Simulation summary

r²SCAN+U gives Na₂CoGeO₄ in Pmn2₁ (600 K) a lattice contribution to the thermal conductivity along a within one grain of size 100 nm of 5.1 W/(m·K), a b-axis lattice thermal conductivity of a single 100 nm grain of 2.3 W/(m·K) and a lattice thermal conductivity along the c axis within a single 100 nm grain of 3.5 W/(m·K).